{"formula": "RbClO4", "sg": "Pnma", "xc": "DFT (r2SCAN)", "root-mean-square displacement of Rb along one axis at 0 K [Å]": 0.057, "root-mean-square displacement of Cl along one axis at 0 K [Å]": 0.055, "root-mean-square displacement of O along one axis at 0 K [Å]": 0.082}